Calculated properties

- (111) superlattice composed of the perovskites SrTiO3 and BaTiO3, alternating 2 and 2 cation planes, zero stress: r2SCAN+rVV10 (remark: not checked against measurements) energy with respect to 0.5 SrTiO3 + 0.5 BaTiO3 in their perovskite phases 27.6 meV per formula unit